First-principles data

DFT (r2SCAN) gives CrRh6Au in P4/mmm a lowest optical phonon frequency at Γ (imaginary shown as negative) of 104.9 1/cm.

DFT-PBEsol predicts that UBi₂O₆ in #164 (+1% (0001) biaxial strain) has a lowest optical phonon frequency at Γ (imaginary shown as negative) of 65.03 1/cm, a one-third of the trace of the high-frequency dielectric tensor of 7.814, a polarization-averaged long-wavelength refractive index of 2.795 and a double refraction (n_e − n_o) of -0.043.

PET-OMat-S (machine-learned potential) predicts that MnCu₅ in #65 has a lowest optical phonon frequency at Γ (imaginary shown as negative) of 145.0 1/cm.

PET-OMat-S (machine-learned potential) gives Ba₂CaSb₂ in #164 a lowest optical phonon frequency at Γ (imaginary shown as negative) of 53.42 1/cm.

rVV10 predicts that C₂H₂BClF₃N in #2 (under 1 GPa) has a lowest optical phonon frequency at Γ (imaginary shown as negative) of 48.30 1/cm.

MACE-MPA-0 (machine-learned potential) gives RbNaMnH₆ in #216 a lowest optical phonon frequency at Γ (imaginary shown as negative) of -324.2 1/cm.

PET-OMAD-S (machine-learned potential) gives NbRuGe in #187 a lowest optical phonon frequency at Γ (imaginary shown as negative) of 84.82 1/cm.

PET-OMat-S (machine-learned potential) predicts that Ca₂Fe₂Pb₂C in #12 has a lowest optical phonon frequency at Γ (imaginary shown as negative) of 59.96 1/cm.

SevenNet-0 (machine-learned potential) predicts that Sc₄PSe₃ in #139 has a lowest optical phonon frequency at Γ (imaginary shown as negative) of 80.67 1/cm.

PET-OMat-S (machine-learned potential) gives RhRu₆Pt in #187 a lowest optical phonon frequency at Γ (imaginary shown as negative) of 98.07 1/cm.

SevenNet-l3i5 (machine-learned potential) predicts that In6AsN5 in P31m has a lowest optical phonon frequency at Γ (imaginary shown as negative) of 68.05 1/cm.

HSE06+D3(BJ) predicts that C₈H₈N₂O₂ in #15 (under 1.5 GPa) has a lowest optical phonon frequency at Γ (imaginary shown as negative) of 76.60 1/cm.

PET-OMat-S (machine-learned potential) predicts that Mg₂Al₂FeS₆ in #12 has a lowest optical phonon frequency at Γ (imaginary shown as negative) of 62.07 1/cm.

DFT-PBEsol gives KTlCdSnS₄ in #23 a lowest optical phonon frequency at Γ (imaginary shown as negative) of 31.28 1/cm, a one-third of the trace of the high-frequency dielectric tensor of 6.719 and a polarization-averaged long-wavelength refractive index of 2.592.

PET-MAD-S 1.6 (machine-learned potential) predicts that TiRh3B in Pm-3m has a lowest optical phonon frequency at Γ (imaginary shown as negative) of 82.92 1/cm.

DFT-PBEsol predicts that Ge3ZnS4 in R-3m has a lowest optical phonon frequency at Γ (imaginary shown as negative) of -51.90 1/cm.

rVV10 gives C₁₂H₁₆CdN₂Te₈ in #12 a lowest optical phonon frequency at Γ (imaginary shown as negative) of -28.87 1/cm.

hybrid DFT (HSE06) predicts that Ni3PdInBi in P-6m2 has a lowest optical phonon frequency at Γ (imaginary shown as negative) of -31.91 1/cm.

MACE-MPA-0 (machine-learned potential) predicts that KGaGeO₄ in #82 has a lowest optical phonon frequency at Γ (imaginary shown as negative) of 102.0 1/cm.

DFT-PBEsol gives FeSn2TaO8 in Immm (remark: not the ground state) a lowest optical phonon frequency at Γ (imaginary shown as negative) of 61.98 1/cm.

SevenNet-0 (machine-learned potential) gives SrPdO₃ in #194 a lowest optical phonon frequency at Γ (imaginary shown as negative) of -90.05 1/cm.

MACE-MPA-0 (machine-learned potential) predicts that MgMn₂SSe₂ in #44 (remark: not the ground state) has a lowest optical phonon frequency at Γ (imaginary shown as negative) of 56.45 1/cm.

hybrid DFT (HSE06) predicts that Ru₂Ge in #189 has a lowest optical phonon frequency at Γ (imaginary shown as negative) of 65.28 1/cm.

DFT (r2SCAN) gives Pb4As2O in I4mm a lowest optical phonon frequency at Γ (imaginary shown as negative) of -64.83 1/cm.

hybrid DFT (HSE06) gives CaYLi2Sn2 in P-3m1 a lowest optical phonon frequency at Γ (imaginary shown as negative) of 91.51 1/cm.

DFT-PBEsol predicts that LiF₂H in #166 (+3% (11-20) biaxial strain) has a lowest optical phonon frequency at Γ (imaginary shown as negative) of 140.1 1/cm, a one-third of the trace of the high-frequency dielectric tensor of 1.921 and a polarization-averaged long-wavelength refractive index of 1.386. Experimentally, unstrained LiF2H (R-3m) has a refractive index of 1.408 (at 589 nm, greatest principal value).

EAM (force field) predicts that Ti₃TaCo₄Al₄ in #25 (remark: doubtful: it relaxed to a cell whose proportions differ from the given one's by over 8%) has a lowest optical phonon frequency at Γ (imaginary shown as negative) of 85.19 1/cm.

DFT-PBEsol predicts that WPd3 in Pm-3n has a lowest optical phonon frequency at Γ (imaginary shown as negative) of 67.18 1/cm.

WC predicts that Pb₂SO in #51 has a lowest optical phonon frequency at Γ (imaginary shown as negative) of -130.9 1/cm.

DFT-PBEsol predicts that Sc₂SbTe in #59 has a lowest optical phonon frequency at Γ (imaginary shown as negative) of 65.63 1/cm.

DFT-PBEsol predicts that Sr₃In₂O₅Se in #123 has a lowest optical phonon frequency at Γ (imaginary shown as negative) of -94.05 1/cm.

PET-OMat-S (machine-learned potential) predicts that CoIr₃Ge₂ in #187 has a lowest optical phonon frequency at Γ (imaginary shown as negative) of -63.07 1/cm.